## rhombohedral BiTiBa2Se6 in R-3
PBEsol results
calculated energy band gap: 0.00 eV

## tetragonal MoW4Nb3 in P4/mmm, uniaxial strain ∥ [110]: -1%
r²SCAN results
calculated energy band gap: 0.00 eV

## monoclinic ordered Ga0.25In0.75P0.75As0.25 in Pm
B3PW91 results
calculated energy band gap: 1.33 eV

## TaAu6Ag in C2/m
optPBE-vdW results
calculated energy band gap: 0.00 eV

## BeCd3Te4 in I-42m, +1.12% shear strain between [100] and [001]
HSE06 results
calculated energy band gap: 1.99 eV

## Sr3PbH2 in Cmcm
HSE06 results
calculated energy band gap: 0.50 eV

## tetragonal ordered Cs0.5Rb0.5CaBi in P4mm
DD-r²SCANH results
calculated energy band gap: 1.93 eV

## cubic CoCr3 in Pm-3n
HSEsol results
calculated energy band gap: 0.00 eV

## cubic YCaSe2 in Fd-3m
LDA results
calculated energy band gap: 0.00 eV

## hexagonal SrCsCO3F in P-6m2, -3% equibiaxial strain in (11-20), other strain components zero
TASK results
calculated energy band gap: 6.96 eV

## monoclinic Ta2YLaO8 in P2, under +3.6% shear between [010] and [001]
HSE06 results
calculated energy band gap: 5.61 eV

## orthorhombic AlIr6Ti5 in Immm
vdW-DF3-opt2 results
calculated energy band gap: 0.00 eV

## Cs3MnO4 in I-42m, on the lattice of Cs3ReO4
PBEsol+U results
calculated energy band gap: 1.98 eV

## CaHF in P-43m
DSH results
calculated energy band gap: 6.61 eV

## rhombohedral ordered Cd0.6Hg0.4S0.2Te0.8 in R3m
HSE06 results
calculated energy band gap: 0.69 eV

## Nb5Mo in P4/mmm, +5.4% shear strain between [001] and [110]
PBEsol results
calculated energy band gap: 0.00 eV